Calculated properties

Calculations on NbSi in Cmmm with r²SCAN+rVV10 yield an electronic DOS in a window of about ±0.2 eV centered on the Fermi energy of 0.480 states/eV per atom and a Fermi velocity averaged over the Fermi surface of 7.833 10⁵ m/s.